Calculated properties

Q: What does r2SCAN on r2SCAN+rVV10 geometries give for a surface Zr atom (bonded to 6 O, and to Cl of the adsorbate; 1.3 Å below the adsorbate-free surface's top heavy atom; one of 2 alike) beside reacted Cl2 (split into Cl (on O) and Cl (on Zr)) on clean (-111) face of ZrO2 in the monoclinic phase (at a coverage of 0.75/nm²) (remark: other products may be lower)?
A: The Bader charge of Zr (ground state) is 2.62 e, the Bader charge of Zr (with the core hole, counting its charge) is 2.65 e and the range of the initial-state Zr 3d5/2 shifts over the like atoms (highest less lowest) is 0.21 eV.